DFT results

Na3BrI2(110) surface (I4/mmm, #139), thickness t = 15.7 Å / DFT-HSE06 / calculated smallest valence-to-conduction band gap at the same k-point: 4.819 eV
Rb2LiAs (Cmcm, #63) / DFT-r2SCAN / calculated smallest valence-to-conduction band gap at the same k-point: 1.206 eV
GaAlAsSb(010) surface (Pmc21, #26), thickness t = 14.4 Å / DFT-HSE06 / calculated smallest valence-to-conduction band gap at the same k-point: 0.930 eV
BaTlSb(10-10) surface (P63mc, #186), thickness t = 12.6 Å / HISS / calculated smallest valence-to-conduction band gap at the same k-point: 0.772 eV